Computed values

Calculations on Ba2HfTiO6 (P4mm, tetragonal) (at 600 K) with r2SCAN yield a frequency below which heat is carried in 100 nm grains (50%) of 103 cm-1 and a frequency below which heat is carried in 100 nm grains (90%) of 341 cm-1.
With r2SCAN, we obtain for beta-La2WO6 (at 300 K) a frequency below which heat is carried in 100 nm grains (50%) of 54 cm-1 and a frequency below which heat is carried in 100 nm grains (90%) of 340 cm-1.
With r2SCAN+rVV10, we obtain for SrMg2BiSb (P3m1, trigonal) (at 600 K) a frequency below which heat is carried in 100 nm grains (50%) of 50 cm-1 and a frequency below which heat is carried in 100 nm grains (90%) of 91 cm-1.
Calculations on Sr2ScAlS5 (Cmc21, orthorhombic) (at 300 K) with r2SCAN yield a frequency below which heat is carried in 100 nm grains (50%) of 74 cm-1 and a frequency below which heat is carried in 100 nm grains (90%) of 214 cm-1.